First-principles data

Within ωB97M-V//ωB97X-D3(BJ), the reactant complex of the gas-phase oxidative addition Ru(Me-amd)2(CO) + NH3 → RuH(Me-amd)2(NH2)(CO) (singlet; Me-amd: N,N'-dimethylacetamidinate) (remark: not checked against measurements) is found to have an enthalpy relative to the separated reactants at 298 K of -105.6 kJ/mol. An O atom (bonded to 3 In; to 4 In without the defect; 3.46 Å from the defect) at interstitial H (charge -1; as a hydroxyl; nearest metals Ga at 2.6 Å, In at 2.6 Å, Ga at 2.6 Å, In at 2.7 Å and Ga at 3.1 Å) in amorphous 2:2:1 indium-gallium-zinc oxide was studied in HSE06 on r2SCAN geometries (remark: such values missed their lab check; a learned potential made the glass; it may ionize in a larger cell; metals trap two of the electrons, and in HSE06 such forms are almost never as stable as charge +1), where its nuclear quadrupole coupling constant C_Q of ¹⁷O equals -3.63 MHz. Within PBEsol ΔSCF on r2SCAN geometries, a Ru atom (bonded to 9 Ru at 2.59 to 2.73 Å and 2 Hf at 3.15 to 3.27 Å; 2.2 Å from the defect's centre; in the electrode's outer plane) at an O vacancy (2.2 Å into the amorphous HfO2 from the electrode's outer plane) in a stack of amorphous HfO2 between Ru(0001) electrodes (remark: atoms' shifts narrowly missed their lab check; one small model of the interface; the stack has a lower, rebuilt form; includes a wider rearrangement of the stack) is found to have a Ru 3d binding-energy shift from gaseous RuO<sub>4</sub> (Fermi-level reference for the solid, vacuum-level reference for the gas) of -15.01 eV, an E<sub>B</sub>(Ru 3d) − mean E<sub>B</sub>(Ru 3d, defect-free electrode interior) of -0.43 eV, a Ru 3d initial-state shift with respect to the average binding energy in the electrode interior of the defect-free stack of -0.35 eV and a total minus initial-state Ru 3d core-level shift, both measured from the mean line inside the electrode in the defect-free model of -0.08 eV. Within PBEsol (partly with r2SCAN force constants) + T-matrix and Boltzmann transport, Sc on Zn's site in wurtzite ZnO [P63mc] (charge +1, no free-carrier scattering, 1e20 defects/cm³) (remark: the same calculation in r2SCAN missed its lab check on dopants that give free carriers; the defect's scattering is probably a little low) is found to have a mean phonon relaxation rate due to defect scattering at 1.5 THz of 1.3 ns⁻¹, a mean phonon relaxation rate due to defect scattering at 2 THz of 4.1 ns⁻¹, a mean phonon relaxation rate due to defect scattering at 3 THz of 16 ns⁻¹ and a mean phonon relaxation rate due to defect scattering at 4 THz of 17 ns⁻¹. Within ωB97M-V//ωB97X-D3(BJ), gaseous Ru(CO)2 (name: dicarbonylruthenium) (remark: not checked against measurements) is found to have a VIE of 7.45 eV, a VEA of 0.83 eV, an adiabatic EA of 1.18 eV and a vertical detachment energy (VDE) of the anion of 1.85 eV. Within RPBE, Bi lattice diffusion in face-centred cubic Cu (remark: the same calculation in r2SCAN missed its lab check) is found to have a ΔE<sub>sub</sub> of Bi relative to the most stable Bi state there of 0.00 eV and an energy of the Bi_Cu–v_Cu pair above the most favourable Bi configuration there of 0.49 eV. Within rev-vdW-DF2//r2SCAN+rVV10, the reaction SiH2Cl2(g) → SiHCl2* + H* (dissociative adsorption) at the two atoms of one dimer (bare Ge and bare Ge) on clean Si(001)-2x1, Ge top layer (2.36 nm² simulation cell) (remark: r2SCAN+rVV10 missed its lab check on barriers) is found to have an activation energy from the adsorbed state of 0.64 eV, a transition-state energy relative to the separated reactants of 0.20 eV, a ΔE‡_rev of 1.70 eV and an overall energy barrier (largest rise from any state to a later one) of 0.64 eV. Within ωB97X-D3(BJ), gaseous V(NH2)4⁺ (singlet, cation of: tetraamidovanadium) is found to have a zero-point energy of 2.786 eV.